Task: estimate the PBE+U result for CrFeO3 [No. 155].
Answer: highest spin magnetic moment among all atomic sites 4.162 Bohr magnetons